First-principles data

| formula | space group | case | functional | remark | result |
|---|---|---|---|---|---|
| Rh atom inserted into amorphous HfAl2O5 | - | mean over cells' lowest sites | PBEsol on r2SCAN geometries | not checked against measurements; a learned potential made the glass | E(3+/2+) - E_VBM 1.20 eV; E(2+/+) - E_VBM 1.24 eV; E(+/−) - E_VBM 2.55 eV |
| amorphous gallium zinc oxide with an atomic Ga:Zn ratio of 1:5 | - | O atom (bonded to 1 Ga and 3 Zn; 3.37 Å from the defect) at interstitial H (charge +1; as a hydroxyl; nearest metals Zn at 2.5 Å, Zn at 2.5 Å, Zn at 2.6 Å, Zn at 2.8 Å and Zn at 2.9 Å) | HSE06 on r2SCAN geometries | such values missed their lab check; a learned potential made the glass; includes a lasting rearrangement of the glass | ¹⁷O QCC (C_Q) -3.47 MHz |
| Mo-N cleavage by F⁻(aq) in MoO2(OH)-NHMoO2OH (oxidized Mo nitride surface, cluster model) | - | 3 further explicit waters, etchant at 1 mol/L, a path on which the metal first binds the new group | ωB97M-V/SMD//B3LYP-D4 | this method missed its lab check; the metal has fewer neighbors than in many solids, so may react far more easily than its film; the metal may hold too few waters; ωB97M-V's barriers on metals are below measured ones; forms with a further bridge, which can be much lower, were left out | Gibbs energy of activation at 25 °C taken as the largest increase from the reactants or any preceding minimum 27.0 kJ/mol; log10 of the Eyring rate constant per bond (s⁻¹) at 25 °C and 1 M etchant 8.1 |
| the reaction Ru(CH3CH(CH2)CH3)Cl(CO)3* → Ru(CH3C(CH2)CH3)Cl(CO)3* + H* on Al/Ru-terminated RuAl(110) | - | - | RPBE//rev-vdW-DF2 | this method puts whole depositions too far uphill; a ligand is bound by another atom than usual | surface reaction energy ΔE, each adsorbate in its own cell -0.32 eV |
| anatase titania | - | Mg_Ti–H_i complex, charge -1, C1 but nearly Cs symmetry | RPBE at r2SCAN's lattice | - | length of the defect's H-O bond 0.977 Å; H···A distance (A = nearest acceptor faced by the defect H, here O) 2.141 Å |
| surface-hydroxylated bixbyite-structured In2O3(111) bearing 3.4 bridge-bonded OH per nm² | - | surface In atom (bonded to 5 O; 1.5 Å below the adsorbate-free surface's top heavy atom) beside reacted Hf(NEtMe)4 (turned into C12H33HfN4 (with H from the slab, on O)), coverage 0.56 per nm² | r2SCAN ΔSCF on r2SCAN+rVV10 geometries | its lab check passed, but had no case like this; its calibration, in a metal, may not carry over; other products may be lower; less sure, as electrons probably drifted into a level that the hole pulls down | In 3d5/2 core-level binding energy (CLBE, from the surface's pre-adsorption vacuum level, aligned to one measured peak) 448.68 eV |
| reaction HfCp2Cl2* → Hf(cyclo[CCHCHCHCH])CpCl2* + H* on Si-terminated HfSi(210) (axes b < c < a) | - | - | optB88-vdW//rev-vdW-DF2 | this method puts whole depositions too far uphill; an adsorbate's ring lies on the surface, and has nearly left its metal | surface reaction energy ΔE, each adsorbate in its own cell 0.11 eV |
| 3C-SiC | F-43m | Fe on Si's site, net spin 3 μB at charge +1 and 4 μB at charge 0 | HSE06 hybrid DFT | - | E(+/0) - E_VBM 0.55 eV; E_CBM - E(+/0) 1.67 eV |
| amorphous indium gallium oxide with an atomic In:Ga ratio of 2:1 | - | Ga atom (bonded to 5 O at 1.83 to 2.29 Å), defect-free, quenched sample 5 | LAK on r2SCAN geometries | such values missed their lab check; a learned potential made the glass | ⁷¹Ga QCC (C_Q) 15.3 MHz |
| Pt(CH3)3Cp adsorbed on Si-terminated PtSi(011) (axes b < a < c) precovered with 5.7 I per nm² | - | 1.58 nm² cell | RPBE//rev-vdW-DF2 | the same calculation in rev-vdW-DF2 missed its lab check on clean surfaces | formation energy (against Pt(CH3)3Cp(g)) 0.25 eV |
| ordered AlSb0.125As0.875 | F-43m, no. 216 | Ir_Al, an ordered alloy, on the 16e site with 3 As + 1 Sb neighbours at a mean 2.49 Å | r2SCAN meta-GGA | - | nearest-neighbour Ir–As distance, charge state +2 2.40 Å; distance of the Ir atom from the lattice site, charge +2 0.06 Å; nearest-neighbour Ir–As distance, charge state +1 2.41 Å; distance of the Ir atom from the lattice site, charge +1 0.08 Å; nearest-neighbour Ir–As distance, charge state -1 2.42 Å; distance of the Ir atom from the lattice site, charge -1 0.19 Å |
| unfunctionalized (10-10) face of ZnO in the wurtzite structure | - | C atom (in C6H14N; bonded to H, N and 2 C; one of 2 alike) of the adsorbed product of the step SiH3* → SiH2* + H* (earlier: SiH3(NiPr2) dissociates at its bond to NiPr2), coverage 0.75 per nm² | PBEsol ΔSCF on r2SCAN+rVV10 geometries | not checked against measurements; the product may have lower forms | core-level C 1s binding-energy shift (relative to C bonded to H, N and 2 C in gaseous SiH3(NiPr2)) -1.30 eV |
| Zn0.67Mg0.33O in the layered hexagonal phase constrained to stay flat, with S replacing 4.17% of the anions | - | stress-free, one quasi-random Zn32Mg16O46S2 cell | DFT (PBEsol) | not checked against measurements | a-axis lattice parameter 3.459 Å; cell parameter c 4.447 Å |
| amorphous gallium zinc oxide with an atomic Ga:Zn ratio of 5:1 | - | O atom (bonded to 3 Ga at 1.86 to 1.96 Å) (the 3rd highest in coupling of 3 such), defect-free, quenched sample 8 | LAK on r2SCAN geometries | such values missed their lab check; a learned potential made the glass | ¹⁷O QCC (C_Q) 3.32 MHz |
| vapor-phase conversion of RuF5 to Ru(CH3CH(CH3)O)F4 by protonolysis with CH3CH(CH3)OH (byproduct HF) | - | - | ωB97X-D3(BJ) | - | entropy change from the separated reactants to the quartet transition state at 298 K and 1 bar -178.4 J/(mol K); zero-point contribution to the activation enthalpy from separated reactants, quartet path -2.0 kJ/mol |
| heavily thallium-doped 4H-SiC (P6_3mc) with 1.56% carbon-site substitution (7.6×10²⁰ cm⁻³) | - | periodic array of neutral dopants, site beside 4 Si (hexagonal), at the undoped r2SCAN lattice, site symmetry 3m, no spin-orbit coupling | r2SCAN meta-GGA | not checked against measurements; another form is close in energy, and other methods may prefer it | doping-induced valence-band-edge shift ΔEv for the lowest split component (majority spin) -0.119 eV; spectral wt. (lowest VB-edge sublevel, maj. spin) 86 %; energy of the second-lowest majority-spin VBM-derived level relative to the undoped VBM 1.523 eV; spectral weight of the second-lowest-energy component of the split valence band maximum in the majority-spin channel 9 % |
| amorphous In-Zn oxide (In:Zn = 1:5) | - | In atom (neighbours O at 2.06, 2.09, 2.20, 2.25, 2.30 and 2.31 Å; nearest metal Zn at 2.85 Å), defect-free, quenched sample 3 | r2SCAN meta-GGA | not checked against measurements; a learned potential made the glass | initial-state ΔBE(In 1s) vs. the In mean in the defect-free film -0.34 eV |
| alpha-quartz silicon dioxide | - | Al_Si–Na_i complex, charge -1, spin 1/2, about C1 symmetry, nucleus: O with 1 Si at 1.65 Å, 1 Al at 1.72 Å and 1 Na at 2.19 Å, 1.65 Å from the atom with the most spin | HSE06 hybrid DFT | this charge is never the stable one | isotropic hyperfine parameter a for ¹⁷O -26.6 MHz; axial component of the ¹⁷O hyperfine tensor, (A∥ − A_iso)/2 -3.39 MHz; ¹⁷O quadrupole coupling constant -4.51 MHz; ηQ 0.38; atomic spin population (Voronoi partitioning) 0.025 electrons; PAW-sphere s spin population of the atom 0.003 electrons |
| polar Pca2₁ HfO2 with cation-site fractions of 3.12% Mg and 3.12% W | - | stress-free, one quasi-random Hf30MgWO64 cell, lowest unconstrained path found for polarization reversal in 32 formula units | r2SCAN+rVV10 | - | transition-state cell volume normalised by the number of cation sites 32.74 Å³; calculated band gap Eg (at the transition state) 2.84 eV |
| diffusion of the pair of substitutional Cl and a vacancy on Ni sites along the Σ5 (210)[001] symmetric tilt grain boundary in CsCl-type NiAl | - | - | RPBE | not checked against measurements; a lower path may exist | migration energy barrier in the [001] direction 1.47 eV; migration energy barrier in the [1-20] direction 2.43 eV; lowest activation energy for migration along the boundary minus that in the bulk -1.11 eV; migration barrier in the easiest direction minus the bulk's, plus the segregation energy -2.64 eV |
| ZrO2(001) (monoclinic, hydroxylated, bridging OH at 7.5 nm⁻²) | - | surface O atom (bonded to 2 Zr, and to Al of the adsorbate; accepting an H bond from O; 0.2 Å below the adsorbate-free surface's top heavy atom) beside the adsorbed product of the step O-H* + AlEt3 → O-AlEt2* + C2H6, coverage 0.93 per nm² | r2SCAN on r2SCAN+rVV10 geometries | the product may have lower forms | Bader atomic charge q(O) in the electronic ground state -1.41 e; net Bader charge of the core-ionized oxygen atom, core-hole charge included -0.85 e |
| F diffusion along the Σ3 (112)[1-10] symmetric tilt grain boundary in fcc Al | - | - | r2SCAN meta-GGA | this method missed its lab check | Arrhenius activation energy for diffusion along [1-10], including any point-defect formation term 0.24 eV; Arrhenius activation energy for diffusion along [11-1], including any point-defect formation term 0.72 eV; activation energy in the easiest direction minus the bulk value -0.63 eV; difference between grain-boundary and bulk activation energies plus segregation energy (lowest-barrier direction) -1.18 eV |
| lanthanum disilicide | I4_1/amd, no. 141 | substitutional La on the Si sublattice paired with a single Si vacancy | r2SCAN meta-GGA | not checked against measurements; uses lower magnetic states in which it wasn't relaxed | migration volume along c 16.5 Å³; effective attempt frequency from the Vineyard formula, c direction 6.8 THz; unstable-mode frequency (magnitude) at the saddle point for diffusion along [001] 1.4 THz |
| Zn_Si at the (131) twin boundary in C54 TiSi2 | - | substituting on the most compressed Si site, one solute atom per 0.73 nm², with a the shortest axis and c the longest | r2SCAN meta-GGA | not checked against measurements | energy change on moving the solute from a substitutional site in bulk TiSi2 to the segregation site -0.20 eV |
| N-incorporated SiO2 on the polar surfaces of 4H-SiC | - | O atom (bonded to 2 Si at 1.63 to 1.64 Å with an angle of 127°; 2.4 Å from the defect's centre; 2.3 Å into the amorphous SiO2 from the interface at the C face (000-1) of 4H-SiC) at an O vacancy (charge 0; 1.5 Å into the amorphous SiO2 from the interface at the C face (000-1) of 4H-SiC) in a stack | PBEsol ΔSCF on HSE06 geometries | atoms' shifts narrowly missed their lab check; one small model of the interface | XPS binding-energy shift of O 1s from the same atom's defect-free value -0.18 eV; initial-state contribution to the O 1s core-level shift relative to the same atom without the defect 0.05 eV; core-hole screening contribution to the O 1s shift with respect to the same atom in the absence of the defect -0.23 eV |
| reaction Al(N(CH3)2)Cl* → AlCl* + N(CH3)2* on Al/Cu-terminated θ-CuAl2(101) | - | - | rev-vdW-DF2 | - | aluminum-nitrogen distance in the activated complex (bond being broken) 3.06 Å; abs(ν_imag) at the TS, rigid slab 14 cm^-1; net Bader charge of the adsorbate at the transition state -0.49 e; ΔE_ZPE‡ for the forward reaction -0.05 eV |
| formation of CH2CHCH* and H* from CH2CHCH2* on the Al/Rh-terminated RhAl(110) slab with AlCl preadsorbed at a surface density of 5.9 nm⁻² | - | 1.01 nm² cell | RPBE//rev-vdW-DF2 | not checked against measurements; an adsorbed state may be short-lived | surface reaction energy ΔE, each adsorbate in its own cell 1.29 eV |
| the aqueous cleavage of the B-O bond of B(OH)2-OSi(OH)3 (a cluster model of borosilicate glass) by water | - | 6 further explicit waters, in pure water, associative path | r2SCAN-D4/SMD//B3LYP-D4 | this method missed its lab check; in ωB97M-V/SMD it lies below a neighboring minimum, so is no barrier from that side | G_rel of the 2nd TS (H transfer, 25 °C, reference: reactants at infinite separation) 10.4 kJ/mol; ΔG(TS4) vs. separated reactants (B–O cleavage, 25 °C) 31.4 kJ/mol |
| amorphous Si3N4 with 4.3 NH2 and 4.3 NH per nm² | - | etch step (*N)2(*NH)Si(NH2) + HF(g) + NH3(g) → (*N)(*NH)SiF(NH2) + *NH + NH3(g) (HF breaking the Si-N back bond (to *N), with NH3 as the proton's relay), at the Si that starts bonded to N at 1.71, N at 1.71, N at 1.81 and N at 1.85 Å, whose 1.81 Å bond breaks, 1.16 nm² cell | rev-vdW-DF2//r2SCAN+rVV10 | r2SCAN+rVV10 missed its lab check on barriers; a lower path may exist; a proton is already shared or passed in the adsorbed state; its edge-sharing tetrahedra may be unusually reactive; one patch of a glass that a learned potential made; one site of one small amorphous model; the surface is metastable, as it has a lower form | activation energy from the adsorbed state 2.08 eV |
| wolfram | Pm-3n, no. 223 | diffusion of interstitial silicon | r2SCAN meta-GGA | - | Bader atomic charge of silicon in the transition-state configuration 0.09 e; μ(Si) at the transition state 0 μB; transition-state relaxation volume 18.0 Å³; shortest Si-W interatomic distance at the saddle point 2.19 Å |
| reaction Sc(Me-amd)3(g) + 13/2 Si2Cl6(g) → ScSi(s) + 12 SiCl2(g) + 3 C2H2(g) + 6 HCN(g) + 15 HCl(g) | - | Me-amd: N,N'-dimethylacetamidinate | optB88-vdW//rev-vdW-DF2 | this method missed its lab check, putting depositions too far uphill | ΔE_rxn (electronic) 49.49 eV; reaction free energy at 200 °C with each gas at 1 bar 25.29 eV; reaction free energy at 300 °C with each gas at 1 bar 20.90 eV; reaction free energy at 400 °C with each gas at 1 bar 16.53 eV |
| reaction Al(dmap)(CH3)* → Al(CH3)* + dmap* on Al/Cu-terminated η2-CuAl(001) (axes b < c < a) | - | dmap: 1-dimethylamino-2-propoxide | harmonic transition-state theory on r2SCAN+rVV10//rev-vdW-DF2 | the same calculation in rev-vdW-DF2 missed its lab check on barriers; DFT didn't follow the whole path | log10 of the rate constant of the forward reaction in s⁻¹ at 200 °C 1.6; log10 of the rate constant of the forward reaction in s⁻¹ at 300 °C 3.7; log10 of the rate constant of the forward reaction in s⁻¹ at 400 °C 5.1; log10 of the reverse rate constant in s⁻¹ at 300 °C, per site at unit coverages 7.7 |